[HSE06+D3(BJ)] Mo3S3SeTe2 in Cm: theoretical smallest direct gap = 1.295 eV, hole mass (harmonic mean over directions) = 0.898 m_e
[DFT (r2SCAN)] zinc gallium oxide (Zn3Ga2O6) in R3m: lowest optical phonon at the zone centre (negative if imaginary) = 56.17 cm⁻¹, mean lattice thermal conductivity at 300 K = 9.782 W/(m K), lattice thermal conductivity across the c axis at 300 K = 10.88 W/(m K), lattice thermal conductivity along the c axis at 300 K = 7.595 W/(m K), mean lattice thermal conductivity at 300 K with a single isotope of each element = 10.05 W/(m K)